According to DFT-PBEsol, Pt_{Ni} (site 3 of 4) in intermetallic Fe2PdNi9 (P4/mmm) (1 in 36) has a lattice parameter a of 3.540 Å, a lattice constant c of 10.56 Å, a mean dopant-site bond length (CN = 12) of 2.530 Å and a change in average atomic volume of 1.048 %.

According to DFT (r2SCAN), Si substituting for Al in SrPt3Al2 (P6/mmm) (25% Si) has a lattice parameter a of 5.681 Å, a lattice constant c of 3.868 Å, a mean dopant-site bond length (CN = 6) of 2.500 Å and a change in average atomic volume of -1.192 %.

According to DFT (r2SCAN), intermetallic WPd12 (Im-3) has a lattice parameter a of 7.386 Å, a ρ of 12.04 g/cm³, an average nearest-neighbor distance of 2.643 Å and a minimum nearest-neighbour distance of 2.643 Å.

At the DFT (r2SCAN) level, intermetallic Y2Ni7 (R-3m) shows a lattice parameter a of 4.897 Å, a lattice constant c of 35.92 Å, a ρ of 7.862 g/cm³, an average nearest-neighbor distance of 2.505 Å and a mean interatomic distance between yttrium and its 16 nearest neighbouring atoms of 3.001 Å. Measurements on it find a = 4.947, c = 36.26 Å (Gd2Co7 type).

According to DFT (r2SCAN), Cd_{In} in intermetallic LaNiIn (P31m) (1 in 9) has a lattice parameter a of 7.586 Å, a lattice constant c of 4.033 Å, a mean dopant-site bond length (CN = 12) of 3.174 Å and a change in average atomic volume of -0.139 %.

According to DFT (r2SCAN), Sr_{La} (next to 3 As and 3 Se) in La8As4PSe3 (R-3m) (1 in 16) has a lattice parameter a of 8.712 Å, a lattice constant c of 21.31 Å, a mean dopant-site bond length (CN = 6) of 3.118 Å and a change in average atomic volume of 0.485 %.

At the DFT (r2SCAN) level, Cu substituting for Zn (site 3 of 5) in Ca2Zn7In (C222) (1 in 21) shows a lattice parameter a of 6.027 Å, a unit-cell parameter b of 6.010 Å, a lattice constant c of 10.69 Å, a mean dopant-site bond length (CN = 4) of 2.592 Å and a change in average atomic volume of -0.557 %.

At the r²SCAN+D3(BJ) level, Nb_{Si} in CdI2-type SiS2 (P-3m1) (1 in 9) shows a lattice parameter a of 3.315 Å, a lattice constant c of 5.847 Å, a mean dopant-site bond length (CN = 6) of 2.451 Å and a change in average atomic volume of 2.451 %.